Calculated properties

1. free pair of neutral chromium and rhodium atoms, lowest electronic state found, head-on collision, by centre-of-mass energy: scalar-relativistic r2SCAN (remark: not checked against measurements) closest-approach distance at 1000 eV 0.597 Å, closest-approach distance at 3000 eV 0.4157 Å
2. free pair of neutral ruthenium and cesium atoms, lowest electronic state found, head-on collision, by centre-of-mass energy: scalar-relativistic ωB97M-V (remark: not checked against measurements) closest-approach distance at 1 eV 2.007 Å, closest-approach distance at 3 eV 1.896 Å, closest-approach distance at 10 eV 1.713 Å, closest-approach distance at 30 eV 1.497 Å, closest-approach distance at 100 eV 1.227 Å, closest-approach distance at 300 eV 0.979 Å
3. free pair of neutral vanadium and bromine atoms, lowest electronic state found, head-on collision, by centre-of-mass energy: scalar-relativistic ωB97M-V (remark: not checked against measurements) closest-approach distance at 1000 eV 0.550 Å, closest-approach distance at 3000 eV 0.3841 Å
4. an isolated pair of neutral Rb and Pd atoms, lowest electronic state found, head-on collision, by centre-of-mass energy: scalar-relativistic ωB97M-V (remark: not checked against measurements) closest-approach distance at 1 eV 2.004 Å, closest-approach distance at 3 eV 1.854 Å, closest-approach distance at 10 eV 1.635 Å, closest-approach distance at 30 eV 1.405 Å, closest-approach distance at 100 eV 1.139 Å, closest-approach distance at 300 eV 0.909 Å